Simulation summary

Q: What does r²SCAN+SOC give for PtSnS [Pca2_1] (remark: doubtful: it includes the strain energy of another functional's geometry)?
A: The formation energy is -0.7 eV per atom.

Q: What does N12 give for Co2AgCu [P3m1] (remark: doubtful: it includes the strain energy of another functional's geometry)?
A: The formation energy is 0.2 eV per atom.